Simulation summary

GGA-PBEsol predicts that a neutral Ru vacancy in Mo2RuNiSi2 in R3m (24-atom cell, from the pure elements) has an E_form of 0.83 eV.

GGA-PBEsol gives tetragonal intermetallic AgAl₈ (110) in No. 139 (12.1 Å film) a surface energy of 1.09 J m⁻².

mTASK gives the Se_I defect in rhombohedral CsCaI₃ (cesium calcium iodide) in No. 167 (1 in 18) a net spin magnetic moment per cell of 1 μ_B and a maximum local spin moment of 0.555 μ_B.

In the lab, Al4C3 (R-3m) shows a band gap of 2.0 eV (approximate value). DD-PBE0 gives rhombohedral aluminum carbide a calculated maximum bandgap in the neighbourhood of the Fermi energy of 2.079 eV and a calculated HOMO-LUMO gap of 2.079 eV.

PET-MAD-S 1.6 (machine-learned potential) predicts that cubic Sc₆Si₂C (111) in No. 225 (15.0 Å film) has a surface energy of 1.32 J m⁻².

GGA-PBEsol gives Mo substituting for V in NiVO4 in Imma (1 in 6) (remark: doubtful: the moment doesn't fit the electron count, so bands are partly filled on this k-mesh) an electronic DOS in a window of about ±0.4 eV centered on the Fermi energy of 0.449 states/eV per atom, a spin polarization near the Fermi level of 7.80 %, a net spin magnetic moment per cell of 3.277 μ_B and a maximum local spin moment of 0.770 μ_B.

r2SCAN+D3(BJ)+SOC predicts that the P_Se defect (site 7 of 7) in trigonal ZrPt₃TeSe₇ in No. 156 (1 in 21) (remark: doubtful: the average over energy may be far from the value at the Fermi level itself, and can even change the other way) has an electronic DOS in a window of about ±0.4 eV centered on the Fermi energy of 0.172 states/eV per atom.

optB88-vdW gives the Ta_Pd defect in pyrite-type palladium pernitride (1 in 16) (remark: doubtful: it includes the strain energy of another functional's geometry) a substitution energy of -1.19 eV.

r2SCAN+D4 predicts that the neutral Cs_Au defect in orthorhombic CsAuTe (cesium gold telluride) in No. 51 (24-atom cell) has a calculated maximum bandgap in the neighbourhood of the Fermi energy of 1.724 eV and a calculated HOMO-LUMO gap of 1.724 eV.

HSE06 hybrid DFT gives trigonal intermetallic La₂Pd₆Zn (0001) in No. 164 (11.7 Å film) an electronic DOS in a window of about ±0.2 eV centered on the Fermi energy of 0.156 states/eV per atom.

SevenNet-0 (machine-learned potential) predicts that the (010) face of monoclinic Mn₂Al₃Si₂ (manganese aluminum silicide) in No. 8 (4.5 Å film) (remark: doubtful: the cells may differ in a second way, such as a distortion that only some of them made, so their differences needn't come from the stated change) has a surface energy of 1.45 J m⁻².

DFT-LDA predicts that Sr2MgS3 in P-3m1 (remark: doubtful: it includes the strain energy of another functional's geometry) has a heat of formation of -2.13 eV per atom.

TM gives the Cd_Ga defect in niobium gallium carbide MAX phase (1 in 8) an electronic DOS in a window of about ±0.4 eV centered on the Fermi energy of 0.401 states/eV per atom.

vdW-DF-C09 predicts that the neutral v_Au defect in tetragonal intermetallic V₃Au₂ in No. 139 (25-atom cell, Au-rich) (remark: doubtful: it includes the strain energy of another functional's geometry) has an E_form of 2.13 eV.

TASK predicts that orthorhombic Al₄GaP₄As (100) in No. 44 (5.8 Å film) has a CBM depth below vacuum of 4.72 eV.

PET-OMat-S (machine-learned potential) predicts that the Al_Co defect in hcp cobalt (1 in 36) has a substitution energy of -0.82 eV.

HSE06 hybrid DFT predicts that rhombohedral intermetallic LaRh₂CoGa₄ in No. 166 has an electronic DOS in a window of about ±0.4 eV centered on the Fermi energy of 0.320 states/eV per atom.

HISS gives tetragonal HgFr₂F₂Cl₂ (001) in No. 139 (8.0 Å film) a VBM depth below vacuum of 6.91 eV.

r2SCAN meta-GGA predicts that the Au_Ni defect (site 2 of 3) in rhombohedral Ba₆Ni₅O₁₅ (barium nickel oxide) in No. 155 (1 in 5) has a net spin magnetic moment per cell of 3.001 μ_B and a maximum local spin moment of 1.607 μ_B.

r2SCAN+SOC predicts that orthorhombic Pd₁₄ZnAs (palladium zinc arsenide) in No. 38 has an electronic DOS in a window of about ±0.4 eV centered on the Fermi energy of 1.036 states/eV per atom.

r2SCAN meta-GGA gives FrRbK2Br4 in P2/m (remark: doubtful) a harmonic average of the effective mass of holes over crystal directions of 1.516 m0.

rev-vdW-DF2 predicts that a (110) thin film of Ba₃Pd₂Ge₄ (barium palladium germanide) (about 8 Å thick (on the ordered crystal's own axes), with Ni for the outermost Pd) has an electron work function of 3.21 eV.

rVV10 gives the W_Sb defect in tetradymite-type Sb₂SeTe₂ (1 in 14) (remark: doubtful: the moment doesn't fit the electron count, so bands are partly filled on this k-mesh) a net spin magnetic moment per cell of 2.75 μ_B and a maximum local spin moment of 1.586 μ_B.

r2SCAN meta-GGA gives monoclinic Ga₃BNAs₃ (010) in No. 8 (5.5 Å film) a surface energy of 0.47 J m⁻².

r2SCAN+SOC predicts that the neutral Luᵢ defect in cubic Lu₄Rh₇Ge₆ (lutetium rhodium germanide) in No. 229 (34-atom cell) has an electronic DOS in a window of about ±0.4 eV centered on the Fermi energy of 0.334 states/eV per atom.

r2SCAN meta-GGA gives monoclinic AlGaAsSb in No. 10 a cell length a of 7.285 Å, a lattice parameter b of 4.204 Å, a c-axis lattice parameter of 7.351 Å, a theoretical density of 4.580 g/cm³, an avg. NN distance rNN of 2.533 Å and an average distance between Al and its 4 nearest neighbours of 2.578 Å.

GLLB-SC predicts that a 2D sheet of rhombohedral Ga₂SnI₆ (gallium tin iodide) in No. 146 (2 layers) (remark: doubtful) has an electron effective mass m* of 0.50 m0.

SCAN+rVV10 gives the Si_Ti defect in tetragonal intermetallic Ti₂Ag in No. 139 (1 in 18) (remark: doubtful: it includes the strain energy of another functional's geometry) a substitution energy of -0.52 eV.

r2SCAN meta-GGA predicts that orthorhombic Ga₆In₂As₃PSb₄ in No. 42 has a mean atomic volume of 26.8 Å3/atom.

HSE06 hybrid DFT gives the neutral V_Al defect (site 1 of 3) in orthorhombic intermetallic TiAl₅ in No. 65 (36-atom cell, Al-rich) (remark: doubtful: it includes the strain energy of another functional's geometry) an E_form of 1.22 eV.

MACE-MPA-0 (machine-learned potential) predicts that tetragonal NbNi₄P₂ (niobium nickel phosphide) in No. 136 has a mean atomic volume of 11.9 Å3/atom.

HSE06 hybrid DFT predicts that La substituting for Nb in C15 NbCo2 in Fd-3m (1 in 8) has a substitution energy of 1.32 eV.